Computed values

Within DD-r2SCAN, a pair made of titanium replacing gallium and beryllium replacing gallium in β-gallia [#12] (ground-state structure at each charge state q) (remark: the supercell may bias an open shell's anisotropy; not checked against measurements) is found to have a biaxial strain coefficient of the formation energy ((001) plane, tensile strain positive) in charge state +1, Fermi energy at the valence-band maximum of 132 meV/% and a formation energy strain slope, uniaxial tension ∥ [100], q = +1, EF − E_VBM = 0 of 37 meV/%.
Mg on Al's site next to N on O's site in alpha-Al2O3 [R-3c] (in its lowest form at each charge) was studied in HSE06 (remark: the supercell may bias an open shell's anisotropy; not checked against measurements), where its biaxial strain coefficient of the formation energy ((001) plane, tensile strain positive) in charge state -1, Fermi energy at the valence-band maximum equals -276 meV/%, its minimum ∂E_form/∂ε over orientations, uniaxial tension along [100] with lateral relaxation, charge state -1, Fermi level at Ev equals -107 meV/% and its formation energy change per unit tensile strain under [100] uniaxial stress, highest value over orientations, q = -1, EF at the valence band maximum equals -87 meV/%.